Relaxed structures from a DFT study of the reaction N-Si(SiCl3)Cl2* + NH2 → N-Si(SiCl3)Cl(NH2)* + Cl (ligand's substitution by a radical; following N-H* + Si2Cl6 → N-Si(SiCl3)Cl2* + HCl; the grafted Si is bonded to one NH of the surface; SiCl3 = trichlorosilyl) on β-Si3N4(0001) with 6.0 NH2 and 6.0 NH per nm²

They can include metastable forms, forms that only their symmetry keeps from distorting, and reference structures, such as a clean host or a free molecule. Many lattices were held, and may come from another functional. Learned potentials proposed many of the starting structures, and made any amorphous part.

A slab (5 Cl, 44 H, 69 N and 47 Si atoms), relaxed in r2SCAN+rVV10 with the first 60 atoms held:
165
Lattice="13.1581 0 0 -6.5791 11.3953 0 0 0 25" pbc="T T F"
H 10.907 0.976 6
H 6.859 1.361 6
H 1.971 1.461 6
H 4.328 4.775 6
H 0.28 5.159 6
H 8.55 5.26 6
H -2.251 8.573 6
H 6.859 8.958 6
H 1.971 9.058 6
H 4.546 1.866 6.36
H -0.657 2.727 6.36
H 9.269 3.005 6.359
H -2.033 5.664 6.36
H 5.922 6.525 6.36
H 2.689 6.803 6.359
H 4.546 9.463 6.36
H -0.657 10.323 6.36
H -3.89 10.602 6.359
N 8.772 0 7.197
Si 10.487 0.212 7.197
Si 7.731 1.379 7.197
Si 1.52 2.207 7.197
N -0.203 2.392 7.197
N 4.609 2.426 7.197
N 8.752 2.779 7.197
N 2.193 3.798 7.197
Si 3.908 4.011 7.197
Si 1.152 5.177 7.197
Si 8.099 6.006 7.197
N -1.97 6.225 7.197
N 6.376 6.191 7.197
N 2.173 6.577 7.197
N -4.386 7.597 7.197
Si -2.672 7.809 7.197
Si 7.731 8.975 7.197
Si 1.52 9.804 7.197
N -0.203 9.989 7.197
N 4.609 10.023 7.197
N -4.406 10.375 7.197
N 4.386 0 8.649
N 10.985 1.02 8.649
N 1.97 1.372 8.649
N 6.783 1.406 8.649
Si 5.059 1.591 8.649
Si -1.152 2.42 8.649
Si 9.251 3.586 8.649
N -2.193 3.799 8.649
N 4.406 4.818 8.649
N 0.203 5.205 8.649
N 8.549 5.171 8.649
Si -1.52 5.389 8.649
Si 5.427 6.218 8.649
Si 2.672 7.384 8.649
N 4.386 7.597 8.649
N -2.173 8.617 8.649
N 1.97 8.969 8.649
N 6.782 9.003 8.649
Si 5.059 9.188 8.649
Si -1.152 10.017 8.649
Si -3.908 11.183 8.649
Si 10.492 0.201 10.104
Si 7.739 1.39 10.101
Si 1.504 2.208 10.102
N -0.221 2.388 10.096
N 4.618 2.415 10.091
N 8.762 2.79 10.092
N 2.191 3.799 10.13
Si 3.912 3.999 10.099
Si 1.158 5.19 10.102
Si 8.087 6.006 10.101
N -1.962 6.211 10.093
N 6.362 6.19 10.092
N 2.182 6.592 10.096
N -4.385 7.597 10.13
Si -2.664 7.797 10.102
Si 7.74 8.987 10.1
Si 1.504 9.801 10.106
N -0.219 9.987 10.095
N 4.615 10.009 10.096
N -4.4 10.391 10.093
N 2.192 11.391 10.137
N 4.382 0.004 11.637
N 10.985 0.999 11.562
N 1.949 1.379 11.556
N 6.796 1.422 11.552
Si 5.076 1.588 11.551
Si -1.164 2.404 11.559
Si 9.249 3.6 11.553
N -2.19 3.798 11.644
N 4.408 4.805 11.55
N 0.217 5.229 11.556
N 8.533 5.172 11.552
Si -1.505 5.386 11.556
Si 5.421 6.205 11.553
Si 2.673 7.399 11.554
N 4.389 7.597 11.649
N -2.167 8.6 11.554
N 1.94 8.967 11.573
N 6.797 9.017 11.554
Si 5.08 9.185 11.555
Si -1.171 10.01 11.552
Si -3.915 11.203 11.554
N -0.158 2.418 12.939
N 4.554 2.452 12.926
N 8.761 2.719 12.931
N 6.428 6.22 12.932
N -2.018 6.253 12.935
N -0.171 10.04 12.935
N 4.558 10.053 12.933
N -4.403 10.325 12.934
Si 10.472 0.23 13.032
Si 7.715 1.372 13.023
Si 1.537 2.21 13.021
Si 3.898 4.021 13.01
Si 1.138 5.156 13.021
Si 8.122 6.006 13.017
N 2.196 6.519 12.955
Si -2.679 7.827 13.019
Si 7.732 8.961 13.015
Si 1.513 9.826 13.021
N 8.764 -0.001 13.206
N 2.193 3.803 13.179
N -4.383 7.596 13.175
H 4.142 1.819 13.614
H 9.512 2.679 13.621
H -0.501 3.092 13.625
H -2.436 5.621 13.619
H 3.012 6.356 13.558
H 6.089 6.901 13.613
H -3.646 10.281 13.618
H -0.518 10.719 13.616
H 4.288 9.42 13.679
H 1.862 7.862 14.129
N 10.908 1.126 14.436
N 6.693 1.329 14.4
N 2.107 1.384 14.425
N 4.341 4.946 14.398
N 0.131 5.092 14.413
N 8.683 5.173 14.42
N -2.247 8.737 14.419
N 1.917 8.861 14.425
N 6.735 8.891 14.419
H 6.03 2.081 14.522
H 5.319 5.157 14.536
H -0.549 5.827 14.547
H 1.8 0.432 14.57
H 11.887 1.331 14.586
H 8.373 4.221 14.562
H -1.266 8.932 14.572
H 6.117 9.666 14.61
H 10.452 0.834 15.291
H 7.135 1.061 15.267
H 2.065 1.923 15.281
H 3.884 4.685 15.261
H 0.606 4.866 15.277
H 8.647 5.707 15.278
H -2.69 8.429 15.275
H 7.207 8.592 15.263
Si 2.208 9.089 16.051
Cl 4.204 9.229 16.563
Cl 1.354 10.791 16.836
Cl -0.613 7.148 17.233
Cl 2.321 5.613 17.273
Si 1.397 7.433 17.491
Cl 1.715 8.036 19.411

A slab (5 Cl, 44 H, 69 N and 47 Si atoms), relaxed in r2SCAN+rVV10 with the first 60 atoms held:
165
Lattice="13.1581 0 0 -6.5791 11.3953 0 0 0 27.5" pbc="T T F"
H 10.907 0.976 6
H 6.859 1.361 6
H 1.971 1.461 6
H 4.328 4.775 6
H 0.28 5.159 6
H 8.55 5.26 6
H -2.251 8.573 6
H 6.859 8.958 6
H 1.971 9.058 6
H 4.546 1.866 6.36
H -0.657 2.727 6.36
H 9.269 3.005 6.359
H -2.033 5.664 6.36
H 5.922 6.525 6.36
H 2.689 6.803 6.359
H 4.546 9.463 6.36
H -0.657 10.323 6.36
H -3.89 10.602 6.359
N 8.772 0 7.197
Si 10.487 0.212 7.197
Si 7.731 1.379 7.197
Si 1.52 2.207 7.197
N -0.203 2.392 7.197
N 4.609 2.426 7.197
N 8.752 2.779 7.197
N 2.193 3.798 7.197
Si 3.908 4.011 7.197
Si 1.152 5.177 7.197
Si 8.099 6.006 7.197
N -1.97 6.225 7.197
N 6.376 6.191 7.197
N 2.173 6.577 7.197
N -4.386 7.597 7.197
Si -2.672 7.809 7.197
Si 7.731 8.975 7.197
Si 1.52 9.804 7.197
N -0.203 9.989 7.197
N 4.609 10.023 7.197
N -4.406 10.375 7.197
N 4.386 0 8.649
N 10.985 1.02 8.649
N 1.97 1.372 8.649
N 6.783 1.406 8.649
Si 5.059 1.591 8.649
Si -1.152 2.42 8.649
Si 9.251 3.586 8.649
N -2.193 3.799 8.649
N 4.406 4.818 8.649
N 0.203 5.205 8.649
N 8.549 5.171 8.649
Si -1.52 5.389 8.649
Si 5.427 6.218 8.649
Si 2.672 7.384 8.649
N 4.386 7.597 8.649
N -2.173 8.617 8.649
N 1.97 8.969 8.649
N 6.782 9.003 8.649
Si 5.059 9.188 8.649
Si -1.152 10.017 8.649
Si -3.908 11.183 8.649
Si 10.492 0.201 10.104
Si 7.739 1.39 10.101
Si 1.504 2.207 10.102
N -0.222 2.388 10.096
N 4.618 2.415 10.091
N 8.763 2.789 10.092
N 2.191 3.799 10.13
Si 3.912 3.998 10.098
Si 1.158 5.189 10.101
Si 8.087 6.006 10.101
N -1.962 6.211 10.093
N 6.362 6.19 10.092
N 2.182 6.592 10.096
N -4.385 7.597 10.13
Si -2.664 7.797 10.101
Si 7.74 8.987 10.1
Si 1.504 9.802 10.106
N -0.219 9.988 10.094
N 4.615 10.009 10.096
N -4.4 10.39 10.093
N 2.192 11.391 10.139
N 4.408 4.804 11.55
N 4.382 0.004 11.637
N 10.984 0.998 11.563
N 1.949 1.379 11.555
N 6.796 1.422 11.552
Si 5.077 1.587 11.551
Si -1.165 2.404 11.56
Si 9.25 3.6 11.554
N -2.19 3.798 11.645
N 0.217 5.228 11.554
N 8.533 5.172 11.552
Si -1.505 5.386 11.556
Si 5.421 6.204 11.553
Si 2.673 7.398 11.553
N 4.389 7.597 11.649
N -2.166 8.601 11.553
N 1.939 8.966 11.573
N 6.797 9.016 11.554
Si 5.08 9.184 11.555
Si -1.171 10.01 11.552
Si -3.915 11.202 11.553
N -0.158 2.417 12.939
N 4.554 2.451 12.927
N 8.762 2.718 12.93
N 6.428 6.22 12.931
N -2.017 6.254 12.935
N -0.172 10.041 12.936
N 4.558 10.051 12.932
N -4.403 10.326 12.934
Si 10.472 0.228 13.033
Si 7.716 1.371 13.024
Si 1.536 2.209 13.02
Si 3.898 4.021 13.01
Si 1.138 5.154 13.019
Si 8.122 6.006 13.016
N 2.197 6.516 12.953
Si -2.679 7.828 13.019
Si 7.732 8.961 13.014
Si 1.512 9.824 13.022
N 2.194 3.801 13.176
N -4.383 7.596 13.173
N 2.185 11.392 13.208
H 4.142 1.819 13.614
H 9.513 2.679 13.621
H -0.501 3.091 13.625
H -2.436 5.622 13.619
H 3.012 6.354 13.556
H 6.089 6.902 13.612
H -3.645 10.28 13.618
H -0.518 10.721 13.616
H 4.288 9.418 13.679
H 1.858 7.857 14.122
N 10.91 1.122 14.438
N 6.695 1.328 14.402
N 2.105 1.384 14.425
N 4.341 4.946 14.396
N 0.131 5.09 14.41
N 8.684 5.174 14.42
N -2.248 8.738 14.419
N 1.91 8.854 14.424
N 6.736 8.89 14.42
H 6.032 2.081 14.523
H 5.32 5.159 14.532
H -0.549 5.824 14.545
H 1.8 0.431 14.566
H 11.888 1.327 14.587
H 8.374 4.222 14.562
H -1.269 8.936 14.572
H 6.117 9.665 14.613
H 10.455 0.827 15.293
H 7.138 1.061 15.269
H 2.057 1.921 15.281
H 3.887 4.684 15.261
H 0.605 4.862 15.274
H 8.648 5.708 15.278
H -2.692 8.429 15.274
H 7.209 8.591 15.262
Si 2.194 9.068 16.052
Cl 4.191 9.191 16.569
Cl 1.341 10.768 16.841
Cl -0.632 7.116 17.216
Cl 2.306 5.587 17.254
Si 1.376 7.404 17.48
Cl 1.682 7.992 19.407

A slab (5 Cl, 46 H, 70 N and 47 Si atoms, net moment 1 μB), relaxed in r2SCAN+rVV10 with the first 60 atoms held:
168
Lattice="13.1581 0 0 -6.5791 11.3953 0 0 0 27.5" pbc="T T F"
H 10.907 0.976 6
H 6.859 1.361 6
H 1.971 1.461 6
H 4.328 4.775 6
H 0.28 5.159 6
H 8.55 5.26 6
H -2.251 8.573 6
H 6.859 8.958 6
H 1.971 9.058 6
H 4.546 1.866 6.36
H -0.657 2.727 6.36
H 9.269 3.005 6.359
H -2.033 5.664 6.36
H 5.922 6.525 6.36
H 2.689 6.803 6.359
H 4.546 9.463 6.36
H -0.657 10.323 6.36
H -3.89 10.602 6.359
N 8.772 0 7.197
Si 10.487 0.212 7.197
Si 7.731 1.379 7.197
Si 1.52 2.207 7.197
N -0.203 2.392 7.197
N 4.609 2.426 7.197
N 8.752 2.779 7.197
N 2.193 3.798 7.197
Si 3.908 4.011 7.197
Si 1.152 5.177 7.197
Si 8.099 6.006 7.197
N -1.97 6.225 7.197
N 6.376 6.191 7.197
N 2.173 6.577 7.197
N -4.386 7.597 7.197
Si -2.672 7.809 7.197
Si 7.731 8.975 7.197
Si 1.52 9.804 7.197
N -0.203 9.989 7.197
N 4.609 10.023 7.197
N -4.406 10.375 7.197
N 4.386 0 8.649
N 10.985 1.02 8.649
N 1.97 1.372 8.649
N 6.783 1.406 8.649
Si 5.059 1.591 8.649
Si -1.152 2.42 8.649
Si 9.251 3.586 8.649
N -2.193 3.799 8.649
N 4.406 4.818 8.649
N 0.203 5.205 8.649
N 8.549 5.171 8.649
Si -1.52 5.389 8.649
Si 5.427 6.218 8.649
Si 2.672 7.384 8.649
N 4.386 7.597 8.649
N -2.173 8.617 8.649
N 1.97 8.969 8.649
N 6.782 9.003 8.649
Si 5.059 9.188 8.649
Si -1.152 10.017 8.649
Si -3.908 11.183 8.649
Si 10.493 0.202 10.107
Si 7.738 1.391 10.105
Si 1.503 2.208 10.101
N -0.222 2.387 10.095
N 4.62 2.413 10.093
N 8.761 2.791 10.091
N 2.192 3.799 10.129
Si 3.914 3.997 10.098
Si 1.159 5.19 10.101
Si 8.087 6.007 10.101
N -1.961 6.213 10.093
N 6.362 6.191 10.091
N 2.182 6.592 10.095
N -4.387 7.598 10.129
Si -2.667 7.796 10.1
Si 7.737 8.988 10.102
Si 1.507 9.804 10.103
N -0.218 9.988 10.095
N 4.614 10.009 10.096
N -4.401 10.39 10.093
N 2.192 11.393 10.139
Si 9.252 3.604 11.55
N 4.413 4.803 11.549
Si -1.176 10.007 11.545
N 4.381 0.002 11.643
N 10.983 0.996 11.564
N 1.952 1.379 11.553
N 6.8 1.421 11.561
Si 5.08 1.585 11.553
Si -1.168 2.401 11.56
N -2.188 3.8 11.641
N 0.219 5.232 11.556
N 8.536 5.177 11.552
Si -1.503 5.387 11.556
Si 5.422 6.207 11.552
Si 2.674 7.4 11.552
N 4.389 7.598 11.647
N -2.175 8.602 11.553
N 1.943 8.97 11.569
N 6.794 9.02 11.557
Si 5.075 9.188 11.557
Si -3.918 11.201 11.554
N -0.15 2.427 12.93
N 4.547 2.444 12.931
N 8.765 2.726 12.924
N 6.428 6.223 12.93
N -2.014 6.255 12.937
N -0.169 10.025 12.924
N 4.55 10.054 12.933
N -4.409 10.326 12.937
Si 7.728 1.381 13.039
Si 1.538 2.213 13.015
Si 3.902 4.021 13.008
Si 1.142 5.155 13.019
Si 8.122 6.006 13.019
N 2.201 6.516 12.952
Si -2.683 7.825 13.018
Si 7.722 8.963 13.021
Si 1.519 9.824 13.02
Si 10.476 0.238 13.051
N 2.199 3.803 13.173
N -4.387 7.601 13.18
N 2.181 11.393 13.221
H 4.092 1.816 13.598
H 9.511 2.7 13.621
H -0.502 3.086 13.624
H -2.434 5.622 13.62
H 3.018 6.356 13.554
H 6.083 6.895 13.616
H -3.658 10.298 13.627
H 4.287 9.427 13.688
H -0.617 10.52 13.686
H 1.855 7.843 14.111
N 10.936 1.132 14.423
N 2.109 1.386 14.422
H 6.019 2.158 14.413
N 4.352 4.942 14.394
N 0.143 5.089 14.415
N 8.682 5.174 14.421
N -2.231 8.72 14.432
N 1.899 8.84 14.413
N 6.723 8.896 14.429
N 6.822 1.544 14.493
H 5.333 5.144 14.53
H 1.777 0.443 14.569
H 11.905 1.367 14.573
H 8.382 4.22 14.572
H -0.55 5.809 14.559
H -1.243 8.777 14.644
H 6.113 9.678 14.626
H 6.576 0.718 15.019
H 10.399 1.095 15.284
H 2.046 1.93 15.274
H 3.905 4.667 15.258
H 0.609 4.842 15.278
H 8.67 5.707 15.28
H -2.738 8.435 15.262
H 7.195 8.589 15.269
Si 2 9.106 16.056
H 8.216 1.889 16.167
Cl 3.845 9.737 16.695
Cl 0.621 10.495 16.743
N 9.049 1.722 16.757
Cl 2.456 5.597 17.26
Cl -0.584 6.902 17.273
Si 1.405 7.346 17.481
H 8.709 1.809 17.721
Cl 1.709 7.981 19.394

A slab (5 Cl, 46 H, 70 N and 47 Si atoms, net moment 1 μB), relaxed in r2SCAN+rVV10 with the first 60 atoms held:
168
Lattice="13.1581 0 0 -6.5791 11.3953 0 0 0 27.5" pbc="T T F"
H 10.907 0.976 6
H 6.859 1.361 6
H 1.971 1.461 6
H 4.328 4.775 6
H 0.28 5.159 6
H 8.55 5.26 6
H -2.251 8.573 6
H 6.859 8.958 6
H 1.971 9.058 6
H 4.546 1.866 6.36
H -0.657 2.727 6.36
H 9.269 3.005 6.359
H -2.033 5.664 6.36
H 5.922 6.525 6.36
H 2.689 6.803 6.359
H 4.546 9.463 6.36
H -0.657 10.323 6.36
H -3.89 10.602 6.359
N 8.772 0 7.197
Si 10.487 0.212 7.197
Si 7.731 1.379 7.197
Si 1.52 2.207 7.197
N -0.203 2.392 7.197
N 4.609 2.426 7.197
N 8.752 2.779 7.197
N 2.193 3.798 7.197
Si 3.908 4.011 7.197
Si 1.152 5.177 7.197
Si 8.099 6.006 7.197
N -1.97 6.225 7.197
N 6.376 6.191 7.197
N 2.173 6.577 7.197
N -4.386 7.597 7.197
Si -2.672 7.809 7.197
Si 7.731 8.975 7.197
Si 1.52 9.804 7.197
N -0.203 9.989 7.197
N 4.609 10.023 7.197
N -4.406 10.375 7.197
N 4.386 0 8.649
N 10.985 1.02 8.649
N 1.97 1.372 8.649
N 6.783 1.406 8.649
Si 5.059 1.591 8.649
Si -1.152 2.42 8.649
Si 9.251 3.586 8.649
N -2.193 3.799 8.649
N 4.406 4.818 8.649
N 0.203 5.205 8.649
N 8.549 5.171 8.649
Si -1.52 5.389 8.649
Si 5.427 6.218 8.649
Si 2.672 7.384 8.649
N 4.386 7.597 8.649
N -2.173 8.617 8.649
N 1.97 8.969 8.649
N 6.782 9.003 8.649
Si 5.059 9.188 8.649
Si -1.152 10.017 8.649
Si -3.908 11.183 8.649
Si 10.497 0.198 10.109
Si 7.741 1.394 10.107
Si 1.501 2.209 10.106
N -0.224 2.387 10.095
N 4.621 2.416 10.088
N 8.762 2.795 10.092
N 2.192 3.799 10.117
Si 3.915 3.997 10.106
Si 1.16 5.192 10.105
Si 8.082 6.004 10.106
N -1.959 6.212 10.092
N 6.359 6.184 10.092
N 2.181 6.593 10.09
N 8.77 7.598 10.117
Si -2.664 7.795 10.106
Si 7.735 8.992 10.109
Si 1.503 9.799 10.111
N -0.22 9.986 10.092
N 4.623 10.009 10.097
N -4.405 10.393 10.088
N 2.194 11.392 10.119
Si -1.179 10.008 11.548
Si -3.918 11.21 11.549
N 4.381 0.007 11.61
N 10.982 0.998 11.562
N 1.946 1.382 11.552
N 6.801 1.42 11.55
Si 5.086 1.588 11.551
Si -1.167 2.402 11.566
Si 9.251 3.607 11.558
N -2.188 3.801 11.636
N 4.408 4.794 11.555
N 0.221 5.224 11.553
N 8.534 5.18 11.554
Si -1.498 5.389 11.561
Si 5.415 6.196 11.559
Si 2.673 7.401 11.554
N 4.391 7.593 11.629
N -2.177 8.601 11.551
N 1.941 8.968 11.564
N 6.801 9.019 11.562
Si 5.082 9.181 11.566
N -0.16 2.41 12.938
N 4.562 2.451 12.914
N 8.756 2.722 12.92
N 6.427 6.217 12.93
N -2.009 6.265 12.928
N 2.215 6.492 12.927
N -0.174 10.035 12.915
N 4.541 10.041 12.934
N -4.4 10.33 12.914
Si 10.46 0.226 13.041
Si 7.713 1.369 13.044
Si 1.536 2.201 13.036
Si 3.895 4.014 13.034
Si 1.144 5.15 13.027
Si 8.124 6.012 13.03
Si -2.677 7.835 13.037
Si 7.736 8.969 13.04
Si 1.516 9.814 13.041
N 2.19 3.79 13.159
N -4.382 7.599 13.16
N 2.175 11.393 13.155
H -0.512 3.056 13.647
H 3.003 6.398 13.578
H 6.044 6.831 13.649
H -3.694 10.361 13.649
H 4.259 1.825 13.659
H 9.459 2.728 13.66
H -2.356 5.637 13.654
H 4.269 9.421 13.698
H -0.598 10.49 13.721
H 1.969 7.896 14.15
N 2.094 1.381 14.437
N 6.766 1.396 14.445
N 4.336 4.865 14.437
N 0.143 5.087 14.416
N 8.677 5.184 14.429
N -2.263 8.728 14.439
N 1.938 8.887 14.405
N 10.882 1.098 14.453
N 6.828 8.97 14.47
H 11.859 1.299 14.615
H 8.333 4.255 14.628
H 5.273 5.173 14.633
H -0.483 5.86 14.597
H 1.734 0.461 14.653
H 6.115 2.135 14.657
H -1.305 8.853 14.743
H 6.048 9.571 14.671
H 6.973 0.792 15.231
H 3.729 4.931 15.241
H 7.027 8.343 15.233
H -2.844 8.542 15.246
H 10.45 0.682 15.279
H 2.162 1.951 15.27
H 0.629 4.839 15.271
H 8.749 5.737 15.273
Cl 4.175 7.93 16.023
Si 2.164 9.105 16.097
Cl 0.181 10.216 16.462
N 3.016 10.466 16.722
H 3.92 10.27 17.13
Cl -0.731 6.979 17.205
Cl 2.141 5.503 17.34
H 2.476 11.105 17.289
Si 1.28 7.397 17.468
Cl 1.525 7.986 19.415

A slab (5 Cl, 46 H, 70 N and 47 Si atoms, net moment 1 μB), relaxed in r2SCAN+rVV10 with the first 60 atoms held:
168
Lattice="13.1581 0 0 -6.5791 11.3953 0 0 0 27.5" pbc="T T F"
H 10.907 0.976 6
H 6.859 1.361 6
H 1.971 1.461 6
H 4.328 4.775 6
H 0.28 5.159 6
H 8.55 5.26 6
H -2.251 8.573 6
H 6.859 8.958 6
H 1.971 9.058 6
H 4.546 1.866 6.36
H -0.657 2.727 6.36
H 9.269 3.005 6.359
H -2.033 5.664 6.36
H 5.922 6.525 6.36
H 2.689 6.803 6.359
H 4.546 9.463 6.36
H -0.657 10.323 6.36
H -3.89 10.602 6.359
N 8.772 0 7.197
Si 10.487 0.212 7.197
Si 7.731 1.379 7.197
Si 1.52 2.207 7.197
N -0.203 2.392 7.197
N 4.609 2.426 7.197
N 8.752 2.779 7.197
N 2.193 3.798 7.197
Si 3.908 4.011 7.197
Si 1.152 5.177 7.197
Si 8.099 6.006 7.197
N -1.97 6.225 7.197
N 6.376 6.191 7.197
N 2.173 6.577 7.197
N -4.386 7.597 7.197
Si -2.672 7.809 7.197
Si 7.731 8.975 7.197
Si 1.52 9.804 7.197
N -0.203 9.989 7.197
N 4.609 10.023 7.197
N -4.406 10.375 7.197
N 4.386 0 8.649
N 10.985 1.02 8.649
N 1.97 1.372 8.649
N 6.783 1.406 8.649
Si 5.059 1.591 8.649
Si -1.152 2.42 8.649
Si 9.251 3.586 8.649
N -2.193 3.799 8.649
N 4.406 4.818 8.649
N 0.203 5.205 8.649
N 8.549 5.171 8.649
Si -1.52 5.389 8.649
Si 5.427 6.218 8.649
Si 2.672 7.384 8.649
N 4.386 7.597 8.649
N -2.173 8.617 8.649
N 1.97 8.969 8.649
N 6.782 9.003 8.649
Si 5.059 9.188 8.649
Si -1.152 10.017 8.649
Si -3.908 11.183 8.649
Si 10.499 0.197 10.109
Si 7.745 1.394 10.103
Si 1.499 2.21 10.103
N -0.225 2.386 10.095
N 4.621 2.418 10.081
N 8.763 2.796 10.093
N 2.189 3.801 10.111
Si 3.913 3.999 10.109
Si 1.158 5.195 10.106
Si 8.081 6.003 10.107
N -1.957 6.21 10.093
N 6.357 6.183 10.097
N 2.177 6.597 10.095
N 8.77 7.596 10.111
Si -2.663 7.791 10.104
Si 7.735 8.99 10.11
Si 1.503 9.8 10.11
N -0.218 9.983 10.087
N 4.621 10.008 10.098
N -4.406 10.391 10.084
N 2.195 11.392 10.119
N 1.948 1.385 11.548
N 6.804 1.417 11.545
Si 5.086 1.574 11.53
N -2.176 8.595 11.549
Si -1.184 10.005 11.537
Si -3.912 11.214 11.537
N 4.382 0 11.58
N 10.979 0.995 11.565
Si -1.167 2.4 11.566
Si 9.25 3.611 11.561
N -2.187 3.801 11.638
N 4.4 4.788 11.566
N 0.227 5.229 11.559
N 8.532 5.184 11.559
Si -1.495 5.39 11.565
Si 5.406 6.192 11.563
Si 2.671 7.407 11.559
N 4.387 7.593 11.611
N 1.935 8.974 11.572
N 6.805 9.018 11.565
Si 5.086 9.177 11.564
N -0.154 2.414 12.936
N 4.556 2.413 12.89
N 8.759 2.721 12.924
N 6.412 6.224 12.934
N -2.017 6.263 12.931
N 2.214 6.508 12.941
N 4.527 10.027 12.93
N -0.186 10.057 12.901
N -4.383 10.342 12.905
Si 10.461 0.215 13.043
Si 7.71 1.371 13.037
Si 1.545 2.205 13.034
Si 1.159 5.153 13.032
Si 8.108 6.022 13.034
Si -2.69 7.834 13.035
Si 1.498 9.826 13.039
N 2.199 3.796 13.148
Si 3.911 3.976 13.053
N 8.764 7.604 13.144
Si 7.745 8.993 13.056
N 8.753 0 13.177
H 4.261 1.79 13.639
H -0.497 3.07 13.64
H -2.385 5.637 13.649
H -3.687 10.387 13.648
H 9.473 2.712 13.654
H 2.93 6.581 13.67
H 4.403 9.418 13.744
H -0.599 10.572 13.676
H 5.922 6.571 13.762
H 1.735 7.91 14.229
N 10.906 1.09 14.448
N 2.105 1.397 14.438
N 6.726 1.362 14.425
N 0.152 5.086 14.417
N 8.657 5.198 14.437
N -2.261 8.729 14.433
N 1.81 8.905 14.446
N 6.958 9.206 14.547
H 11.879 1.339 14.567
H 6.069 2.101 14.623
H 8.348 4.251 14.609
N 4.483 4.532 14.551
H 5.487 4.623 14.636
H -0.504 5.836 14.584
H 6.417 10.062 14.613
H 1.775 0.477 14.688
H -1.295 8.824 14.716
H 6.399 8.47 14.972
H 4.064 5.3 15.064
H 2.26 1.98 15.25
H -2.851 8.573 15.24
H 10.53 0.652 15.287
H 7.088 0.928 15.264
H 0.632 4.843 15.276
H 8.647 5.747 15.287
Cl 4.413 7.554 15.51
Si 2.018 9.201 16.102
H 4.204 9.767 16.637
N 3.302 10.227 16.588
Cl 0.384 10.39 16.758
Cl 2.274 5.483 17.213
Cl -0.584 7.016 17.306
H 3.122 10.771 17.423
Si 1.452 7.353 17.452
Cl 1.86 7.926 19.374
